Calculated properties

Calculations on tetragonal YPtSn in P4/nmm, No. 129 with r²SCAN yield an energy of formation of -0.9 eV per atom. With r²SCAN, we obtain for orthorhombic LuIr2Ga in Cmcm, No. 63 an energy of formation of -0.7 eV per atom.